According to r2SCAN, HfNi4P2 [P42/mnm] has a compressive thermal stress along a per unit temperature rise in a fixed cell at 300 K of 6.6 MPa/K, a thermal pressure coefficient along the b axis at 300 K of 6.6 MPa/K and a compressive thermal stress along c per unit temperature rise in a fixed cell at 300 K of 7.0 MPa/K.

At the r²SCAN+rVV10 level, CdSe (cadmium selenide) [R3m] shows a compressive thermal stress along a per unit temperature rise in a fixed cell at 300 K of 0.44 MPa/K, a thermal pressure coefficient along the b axis at 300 K of 0.44 MPa/K and a compressive thermal stress along c per unit temperature rise in a fixed cell at 300 K of 0.41 MPa/K.

According to r2SCAN, Ba2PrSbO6 [R-3] has a compressive thermal stress along a per unit temperature rise in a fixed cell at 300 K of 2.5 MPa/K, a thermal pressure coefficient along the b axis at 300 K of 2.5 MPa/K and a compressive thermal stress along c per unit temperature rise in a fixed cell at 300 K of 4.3 MPa/K.

At the r2SCAN level, ZnSeO3 (zinc selenite) [Pbca] shows a compressive thermal stress along a per unit temperature rise in a fixed cell at 300 K of 2.8 MPa/K, a thermal pressure coefficient along the b axis at 300 K of 1.7 MPa/K and a compressive thermal stress along c per unit temperature rise in a fixed cell at 300 K of 1.2 MPa/K.

At the r2SCAN level, Fe2AlB2 MAB phase shows a compressive thermal stress along a per unit temperature rise in a fixed cell at 300 K of 4.8 MPa/K, a thermal pressure coefficient along the b axis at 300 K of 4.6 MPa/K and a compressive thermal stress along c per unit temperature rise in a fixed cell at 300 K of 4.9 MPa/K.

At the r2SCAN level, ZnAl2Se4 (zinc aluminum selenide) [I-4] shows a compressive thermal stress along a per unit temperature rise in a fixed cell at 300 K of 1.1 MPa/K, a thermal pressure coefficient along the b axis at 300 K of 1.1 MPa/K and a compressive thermal stress along c per unit temperature rise in a fixed cell at 300 K of 1.1 MPa/K.

At the r2SCAN level, TaPd [P4/nmm] shows a compressive thermal stress along a per unit temperature rise in a fixed cell at 300 K of 4.7 MPa/K, a thermal pressure coefficient along the b axis at 300 K of 4.7 MPa/K and a compressive thermal stress along c per unit temperature rise in a fixed cell at 300 K of 4.9 MPa/K.

According to r2SCAN, orthorhombic barium orthosilicate has a compressive thermal stress along a per unit temperature rise in a fixed cell at 300 K of 3.3 MPa/K, a thermal pressure coefficient along the b axis at 300 K of 4.4 MPa/K and a compressive thermal stress along c per unit temperature rise in a fixed cell at 300 K of 2.8 MPa/K.

At the r2SCAN level, TiTa2C3 [Immm] shows a compressive thermal stress along a per unit temperature rise in a fixed cell at 300 K of 5.6 MPa/K, a thermal pressure coefficient along the b axis at 300 K of 5.2 MPa/K and a compressive thermal stress along c per unit temperature rise in a fixed cell at 300 K of 5.2 MPa/K.

At the r2SCAN level, chalcopyrite AgGaS2 [I-42d] shows a compressive thermal stress along a per unit temperature rise in a fixed cell at 300 K of 1.7 MPa/K, a thermal pressure coefficient along the b axis at 300 K of 1.7 MPa/K and a compressive thermal stress along c per unit temperature rise in a fixed cell at 300 K of 1.2 MPa/K.

At the r2SCAN level, chalcopyrite copper aluminum disulfide shows a compressive thermal stress along a per unit temperature rise in a fixed cell at 300 K of 2.2 MPa/K, a thermal pressure coefficient along the b axis at 300 K of 2.2 MPa/K and a compressive thermal stress along c per unit temperature rise in a fixed cell at 300 K of 2.0 MPa/K.

According to r2SCAN, rhombohedral lanthanum gallate [R-3c] has a compressive thermal stress along a per unit temperature rise in a fixed cell at 300 K of 4.4 MPa/K, a thermal pressure coefficient along the b axis at 300 K of 4.4 MPa/K and a compressive thermal stress along c per unit temperature rise in a fixed cell at 300 K of 6.4 MPa/K.

According to r2SCAN, perovskite SrIrO3 [Pnma] has a compressive thermal stress along a per unit temperature rise in a fixed cell at 300 K of 2.5 MPa/K, a thermal pressure coefficient along the b axis at 300 K of 4.4 MPa/K and a compressive thermal stress along c per unit temperature rise in a fixed cell at 300 K of 4.6 MPa/K.

At the r2SCAN level, Ti (titanium) [P6/mmm] shows a compressive thermal stress along a per unit temperature rise in a fixed cell at 300 K of 2.7 MPa/K, a thermal pressure coefficient along the b axis at 300 K of 2.7 MPa/K and a compressive thermal stress along c per unit temperature rise in a fixed cell at 300 K of 2.8 MPa/K.

At the r²SCAN+U level, Mn3WO6 [R-3] shows a compressive thermal stress along a per unit temperature rise in a fixed cell at 300 K of 4.6 MPa/K, a thermal pressure coefficient along the b axis at 300 K of 4.6 MPa/K and a compressive thermal stress along c per unit temperature rise in a fixed cell at 300 K of 4.6 MPa/K.

According to r2SCAN, V2C (divanadium carbide) [P-3m1] has a compressive thermal stress along a per unit temperature rise in a fixed cell at 300 K of 3.9 MPa/K, a thermal pressure coefficient along the b axis at 300 K of 3.9 MPa/K and a compressive thermal stress along c per unit temperature rise in a fixed cell at 300 K of 3.4 MPa/K.

According to r²SCAN+rVV10, CdIn2SnAs4 [I-42m] has a compressive thermal stress along a per unit temperature rise in a fixed cell at 300 K of 0.86 MPa/K, a thermal pressure coefficient along the b axis at 300 K of 0.86 MPa/K and a compressive thermal stress along c per unit temperature rise in a fixed cell at 300 K of 0.85 MPa/K.

At the r²SCAN+U level, orthorhombic CrVO4 [Cmcm] shows a compressive thermal stress along a per unit temperature rise in a fixed cell at 300 K of 1.7 MPa/K, a thermal pressure coefficient along the b axis at 300 K of 1.2 MPa/K and a compressive thermal stress along c per unit temperature rise in a fixed cell at 300 K of 1.5 MPa/K.

According to r2SCAN, Ta4AlC3 MAX phase has a compressive thermal stress along a per unit temperature rise in a fixed cell at 300 K of 4.1 MPa/K, a thermal pressure coefficient along the b axis at 300 K of 4.1 MPa/K and a compressive thermal stress along c per unit temperature rise in a fixed cell at 300 K of 4.0 MPa/K.

At the r2SCAN level, Nb7B6C3 [Cmmm] shows a compressive thermal stress along a per unit temperature rise in a fixed cell at 300 K of 4.4 MPa/K, a thermal pressure coefficient along the b axis at 300 K of 5.0 MPa/K and a compressive thermal stress along c per unit temperature rise in a fixed cell at 300 K of 5.3 MPa/K.

According to r2SCAN, eta-AuSn4 [Ccce] has a compressive thermal stress along a per unit temperature rise in a fixed cell at 300 K of 3.9 MPa/K, a thermal pressure coefficient along the b axis at 300 K of 3.1 MPa/K and a compressive thermal stress along c per unit temperature rise in a fixed cell at 300 K of 3.7 MPa/K.

At the r2SCAN level, wurtzite-derived Mg2PN3 shows a compressive thermal stress along a per unit temperature rise in a fixed cell at 300 K of 2.5 MPa/K, a thermal pressure coefficient along the b axis at 300 K of 2.6 MPa/K and a compressive thermal stress along c per unit temperature rise in a fixed cell at 300 K of 2.1 MPa/K.

At the r2SCAN level, BaHf(BO3)2 [R-3c] shows a compressive thermal stress along a per unit temperature rise in a fixed cell at 300 K of 1.8 MPa/K, a thermal pressure coefficient along the b axis at 300 K of 1.8 MPa/K and a compressive thermal stress along c per unit temperature rise in a fixed cell at 300 K of 1.1 MPa/K.

At the r²SCAN+rVV10 level, ordered AlSb0.5As0.5 [P-4m2] shows a compressive thermal stress along a per unit temperature rise in a fixed cell at 300 K of 0.89 MPa/K, a thermal pressure coefficient along the b axis at 300 K of 0.89 MPa/K and a compressive thermal stress along c per unit temperature rise in a fixed cell at 300 K of 0.86 MPa/K.

According to r2SCAN, Ti2AlN [P63/mmc] has a compressive thermal stress along a per unit temperature rise in a fixed cell at 300 K of 3.7 MPa/K, a thermal pressure coefficient along the b axis at 300 K of 3.7 MPa/K and a compressive thermal stress along c per unit temperature rise in a fixed cell at 300 K of 3.2 MPa/K.

At the r²SCAN+U level, orthorhombic GdTiO3 shows a compressive thermal stress along a per unit temperature rise in a fixed cell at 300 K of 3.9 MPa/K, a thermal pressure coefficient along the b axis at 300 K of 5.2 MPa/K and a compressive thermal stress along c per unit temperature rise in a fixed cell at 300 K of 5.0 MPa/K.

According to r2SCAN, Zr2Al4C5 [R-3m] has a compressive thermal stress along a per unit temperature rise in a fixed cell at 300 K of 3.1 MPa/K, a thermal pressure coefficient along the b axis at 300 K of 3.1 MPa/K and a compressive thermal stress along c per unit temperature rise in a fixed cell at 300 K of 4.0 MPa/K.

According to r²SCAN+rVV10, 2H-tin disulfide has a compressive thermal stress along a per unit temperature rise in a fixed cell at 300 K of 1.6 MPa/K, a thermal pressure coefficient along the b axis at 300 K of 1.6 MPa/K and a compressive thermal stress along c per unit temperature rise in a fixed cell at 300 K of 0.63 MPa/K.

At the r²SCAN+U level, CoSO4 [Pnma] shows a compressive thermal stress along a per unit temperature rise in a fixed cell at 300 K of 2.6 MPa/K, a thermal pressure coefficient along the b axis at 300 K of 3.6 MPa/K and a compressive thermal stress along c per unit temperature rise in a fixed cell at 300 K of 2.3 MPa/K.

According to r2SCAN, LaRh3B2 [P6/mmm] has a compressive thermal stress along a per unit temperature rise in a fixed cell at 300 K of 5.8 MPa/K, a thermal pressure coefficient along the b axis at 300 K of 5.8 MPa/K and a compressive thermal stress along c per unit temperature rise in a fixed cell at 300 K of 7.4 MPa/K.

At the r2SCAN level, BaGe4O9 (barium tetragermanate) [P321] shows a compressive thermal stress along a per unit temperature rise in a fixed cell at 300 K of 1.5 MPa/K, a thermal pressure coefficient along the b axis at 300 K of 1.5 MPa/K and a compressive thermal stress along c per unit temperature rise in a fixed cell at 300 K of 1.6 MPa/K.

According to r2SCAN, orthorhombic gadolinium aluminate has a compressive thermal stress along a per unit temperature rise in a fixed cell at 300 K of 2.8 MPa/K, a thermal pressure coefficient along the b axis at 300 K of 4.5 MPa/K and a compressive thermal stress along c per unit temperature rise in a fixed cell at 300 K of 5.0 MPa/K.